At the LAK on r2SCAN geometries level, a Zn atom (bonded to 4 O; 3.91 Å from the defect) at interstitial H (charge -1; as H on metal; nearest metals Zn at 1.6 Å, In at 1.9 Å, Zn at 2.6 Å, Ga at 3.0 Å and In at 3.3 Å) in glassy InGaZnO4 (remark: such values missed their lab check; a learned potential made the glass; usually not the lowest form at this charge; the sign means little, as η is near 1) shows a QCC C_Q for Zn-67 of 17.5 MHz.
According to HSE06 on r2SCAN geometries, a Zn atom (bonded to 4 O; to 5 O without the defect; 3.95 Å from the defect) at an O vacancy holding two H (charge 0; as two H on metals; the missing O was bonded to 2 Ga and 1 Zn; nearest metals Zn at 1.9 Å, Ga at 1.9 Å, Ga at 2.1 Å, Ga at 3.0 Å and Ga at 3.1 Å) in amorphous multicomponent oxide with In, Ga and Zn cations in a mole ratio of 1:1:4 (remark: such values missed their lab check; a learned potential made the glass; includes a lasting rearrangement of the glass) has a QCC C_Q for Zn-67 of -30.2 MHz.